Simulation summary

## pristine Cu(111), surface Cu atom (bonded to H and 9 Cu; 0.1 Å above the adsorbate-free surface's top heavy atom) beside intact adsorbed SiH(NMe2)3, coverage 1.14 per nm²
r²SCAN+rVV10 results
copper–hydrogen bond length: 1.70 Å
d_min(Cu–Cu): 2.53 Å
longest Cu–Cu bond length: 2.55 Å